Simulation summary

r2SCAN run on Sr7Pd2Ag2 (Imm2), neutral silver on the strontium site (next to 3 Ag), supercell size: 33 atoms, reference: pure elements finished: defect formation enthalpy ΔH_f = 0.60 eV
PET-OMat-S (machine-learned potential) run on BaAuZn2Si (I4mm) finished: lowest Γ-point phonon frequency excluding acoustic modes (imaginary reported as negative) = 80.69 1/cm
HSE06 run on MgAgCu (P4/nmm), (100) face, 7.6 Å thick finished: DOS near E_F (about ±0.2 eV) = 0.284 states/eV per atom
LDA run on AlZrTaO6 (P4_2nm), (100) face, 4.7 Å thick finished: valence band maximum below the vacuum level = 7.79 eV
r2SCAN run on Sr2CaMg3, slab model of the (110) surface, thickness t ≈ 9 Å (ordered-cell indices), Ba substitution at the outermost Ca sites finished: DOS near E_F (about ±0.2 eV) = 1.042 states/eV per atom
r2SCAN+rVV10 run on TaVCr4Mo2 (P-4m2) finished: DOS near E_F (about ±0.4 eV) = 0.597 states/eV per atom
LDA run on ZnSbN (Cm), indium-on-zinc substitution (site 2 of 2), substitution level 1/10 (remark: doubtful: the average over energy may be far from the value at the Fermi level itself, and can even change the other way) finished: DOS near E_F (about ±0.4 eV) = 0.169 states/eV per atom
r2SCAN run on Pd6AuSb2 (C2/m), neutral gold vacancy, supercell size: 36 atoms finished: mean outward NN displacement Δr around the defect = -0.092 Å, largest displacement of a host atom = 0.422 Å
r2SCAN run on orthorhombic LaTiO3 (Pnma), Mn substituting for Ti, 1 in 8 (remark: doubtful: the cells may be in different spin or electronic states, so their differences needn't come from the stated change) finished: DOS near E_F (about ±0.4 eV) = 0.237 states/eV per atom
BEEF-vdW run on In4SnSe8 (R3m), iodine-on-selenium substitution (next to 3 In), substitution level 1/16 (remark: doubtful: it includes the strain energy of another functional's geometry) finished: substitution energy = -0.44 eV
AM05 run on Mg3Pb4S3Se4 (Cm), As substituting for Se (site 4 of 4), 1 in 12 (remark: doubtful: it includes the strain energy of another functional's geometry) finished: substitution energy = 1.77 eV
r2SCAN run on Ca3ZnN (Pm-3m) finished: lattice parameter a = 4.869 Å
PBEsol run on HfNbTi2O8 (Pmm2), phosphorus-on-oxygen substitution (site 8 of 8), substitution level 1/16 finished: substitution energy = 5.58 eV
LDA run on Y3CoTe (P2_1/m), (110) face, 13.8 Å thick (remark: doubtful: it includes the strain energy of another functional's geometry) finished: surface energy per unit area = 1.33 J m-2
PET-OMAD-S (machine-learned potential) run on Ti3Nb2 (I4/mmm), neutral titanium vacancy (next to 5 Nb and 5 Ti), Nb-rich limit, 25-atom supercell finished: defect formation enthalpy ΔH_f = 1.63 eV
SCAN+rVV10 run on InGa5PAs5 (Pm), neutral interstitial fluorine, supercell size: 24 atoms, reference: pure elements (remark: doubtful: it includes the strain energy of another functional's geometry) finished: defect formation enthalpy ΔH_f = -1.96 eV
rev-vdW-DF2 run on Ga5BN6 (P-62m) finished: directional harmonic mean hole mass ⟨1/m_h*⟩⁻¹ = 1.939 m_e
r2SCAN+D3(BJ)-ATM run on Ti5C3P2 (R-3m), boron-on-carbon substitution (site 1 of 2), substitution level 1/12 finished: DOS near E_F (about ±0.4 eV) = 0.396 states/eV per atom
r2SCAN run on ordered Hf0.5Ti0.5W7 (Cmmm), neutral tungsten vacancy (site 3 of 6), supercell size: 32 atoms finished: DOS near E_F (about ±0.4 eV) = 0.534 states/eV per atom
PBEsol run on Mg3AgIn12 (P4/mmm), gallium-on-indium substitution (site 2 of 5), Ga doping level: 4.17% finished: DOS near E_F (about ±0.4 eV) = 0.418 states/eV per atom
HSE06 run on Ba2CaB2S6 (C2/m), (100) surface, 5.0 Å film finished: electron affinity (EA) = 1.46 eV
HSE06 run on NbSnS3Se (Ima2) finished: DOS near E_F (about ±0.4 eV) = 0.289 states/eV per atom
HSE12 run on ZrTi4Ir (C2/m), (010) face, 9.0 Å thick finished: calculated band gap = 0.00 eV
WC run on Ti3WCo2 (P4/mmm) finished: DOS near E_F (about ±0.4 eV) = 0.953 states/eV per atom
rVV10 run on GeBiTe3 (P-1), neutral F interstitial, 30-atom cell finished: largest displacement of a host atom = 0.832 Å
r2SCAN run on wolframite-type GaTaO4 (P2/c), Rh substituting for Ta, 1 in 4 finished: substitution energy = 9.32 eV
PBEsol run on AuInBi (R-3m) finished: compression modulus = 63 GPa
r2SCAN run on Co2ZnSn4 (R-3m), (10-11) face, 3.6 Å thick finished: work function = 4.42 eV
PET-OMat-S (machine-learned potential) run on CsFe2SbP (Cmcm) (remark: doubtful: the cell and its end members may not have kept one structure) finished: alloy formation enthalpy from the I4/mmm parent compounds CsFe2P2 and CsFe2Sb2 = 48.44 meV atom⁻¹
PBEsol run on TiRuFeGe (F-43m), silicon-on-germanium substitution, substitution level 1/8 finished: substitution energy = -0.82 eV
HISS run on Ag2SnTe3 (Fdd2) finished: CBM effective mass = 0.07 m_e
mBEEF run on In2GaAs2Sb (Pmm2), neutral As vacancy (site 1 of 4), 24-atom cell, from the pure elements (remark: doubtful: it includes the strain energy of another functional's geometry) finished: defect formation enthalpy ΔH_f = 2.70 eV